First-principles data

PBEsol ΔSCF on r2SCAN+rVV10 geometries predicts that a C atom (bonded to H and 2 C; one of 5 alike) of intact adsorbed benzaldehyde on dried amorphous SiO$_{2}$ substrate with exposed, strained silicon sites and 1.4 × 10¹⁴ free OH groups per cm² (coverage 0.69 per nm²) (remark: not checked against measurements; one small patch, and a learned potential made the glass; the surface is metastable, as it has a lower form; at best metastable, as a reacted form is lower; less sure, as electrons probably drifted into a level that the hole pulls down) has a core-level C 1s binding-energy shift (relative to C bonded to H and 2 C in gaseous benzaldehyde, a mean over 5 such atoms) of 0.40 eV.

r2SCAN ΔSCF on r2SCAN+rVV10 geometries gives a C atom (bonded to 2 H, N and C; one of 2 alike) of intact adsorbed HNEt2 on HfO$_{2}$($\bar{1}$11) (monoclinic, hydroxylated, 2.3 terminal OH nm⁻² + 2.3 bridging OH nm⁻²) (coverage 0.76 per nm²) (remark: not checked against measurements) a core-level C 1s binding-energy shift (relative to C bonded to 2 H, N and C in gaseous HNEt2) of -0.53 eV, an initial-state part of the C 1s shift (relative to C bonded to 2 H, N and C in gaseous HNEt2) of 0.68 eV and a final-state (screening) part of the C 1s shift (relative to C bonded to 2 H, N and C in gaseous HNEt2) of -1.21 eV.

PBEsol ΔSCF on r2SCAN+rVV10 geometries gives a C atom (bonded to 3 F and C; one of 2 alike) of intact adsorbed hexafluoroacetylacetone (enol) on amorphous Al2O3 with 7.2 F per nm² (coverage 0.90 per nm²) (remark: not checked against measurements; one small patch, and a learned potential made the glass; the surface is metastable, as it has a lower form) a core-level C 1s binding-energy shift (relative to C bonded to 3 F and C in gaseous Hhfac, a mean over 2 such atoms) of 0.00 eV.

PBEsol ΔSCF on r2SCAN+rVV10 geometries predicts that a C atom (bonded to H, 2 C and Zr; one of 5 alike) of intact adsorbed ZrCp(NMe2)3 on a-Si$_{3}$N$_{4}$ with 4.3 NH$_{2}$ sites and 4.3 NH sites per nm² of surface (coverage 0.86 per nm²) (remark: not checked against measurements; one small patch, and a learned potential made the glass; the surface is metastable, as it has a lower form; partly dissociated, with a bond stretched by over 18%; a bond of the surface opens) has a core-level C 1s binding-energy shift (relative to C bonded to H, 2 C and Zr in gaseous ZrCp(NMe2)3) of -0.32 eV.

RPBE ΔSCF on r2SCAN+rVV10 geometries predicts that a C atom (bonded to H and 2 C, and to Ru of the surface; one of 2 alike) of intact adsorbed HfCp2Me2 on bare Ru(0001) slab (coverage 0.99 per nm²) (remark: not checked against measurements; partly dissociated, with a bond stretched by over 18%) has a core-level C 1s binding-energy shift (relative to C bonded to H, 2 C and Hf in gaseous HfCp2Me2, after adding the adsorbate-free surface's work function) of -1.10 eV.

r2SCAN ΔSCF gives the platinum interstitial ($\mathrm{Pt_{i}}$) in 4H-silicon carbide (4H polytype, charge 0, atom: C with 4 Si at 1.78 to 2.12 Å and 1 Pt at 2.02 Å, 2.0 Å from the defect) (remark: such values missed their lab check) a core-level C 1s binding-energy shift (relative to the same site in the perfect crystal) of 0.41 eV, a core-level C 1s binding-energy shift (relative to the mean over C's sites in the perfect crystal) of 0.39 eV, an initial-state part of the C 1s shift (relative to the same site in the perfect crystal) of 0.75 eV and a final-state (screening) part of the C 1s shift (relative to the same site in the perfect crystal) of -0.34 eV.